Calculations on the (1 0 0) face of Sn3FeCa [I4mm] (7.1 Å slab) with GGA-PBEsol (remark: doubtful: the cells may differ in a second way, such as a distortion that only some of them made, so their differences needn't come from the stated change) yield a γ_surf of 0.8 J m-2.
Calculations on the (1 1 0) face of IrV2Ti [F-43m] (8.5 Å slab) with MS-B86bl (remark: doubtful: it includes the strain energy of another functional's geometry) yield a γ_surf of 2.8 J m-2.
With PET-OMat-S (machine-learned potential), we obtain for the (110) surface of Pt4Pd4Zn [I4/mmm] (11.6 Å film) a γ_surf of 1.6 J m-2.
Calculations on the (1 0 0) face of Y3Te2Se [I4/mmm] (8.4 Å slab) with GAM (remark: doubtful: it includes the strain energy of another functional's geometry) yield a γ_surf of 0.6 J m-2.
Calculations on the (101) surface of YB4 [P4/mbm] (3.5 Å film) with r²SCAN yield a γ_surf of 2.4 J m-2.
Calculations on the (001) surface of LaNi4In6 [I-42m] (14.2 Å film) with PET-OMat-S (machine-learned potential) yield a γ_surf of 1.1 J m-2.
With LDA, we obtain for the (10-11) face of ZnGeO3 ilmenite (12.4 Å slab) (remark: doubtful: it includes the strain energy of another functional's geometry) a γ_surf of 1.9 J m-2.
With GGA-PBEsol, we obtain for the (1 0 0) face of AlGa3Ba [I4mm] (11.4 Å slab) a γ_surf of 0.8 J m-2.
With r²SCAN, we obtain for the (1 0 0) face of PtPdCaGe2 [I-4m2] (4.3 Å slab) a γ_surf of 1.0 J m-2.
Calculations on the (110) surface of ScRuNiZn [F-43m] (6.4 Å film) with SevenNet-0 (machine-learned potential) yield a γ_surf of 1.4 J m-2.
With r2SCAN+SOC, we obtain for the (1 0 0) face of AlPt2Sc3 [Immm] (3.5 Å slab) (remark: doubtful: it includes the strain energy of another functional's geometry) a γ_surf of 1.4 J m-2.
Calculations on the (11-20) surface of AgSnBi [R-3m] (9.0 Å film) with r2SCAN+SOC (remark: doubtful: it includes the strain energy of another functional's geometry) yield a γ_surf of 0.5 J m-2.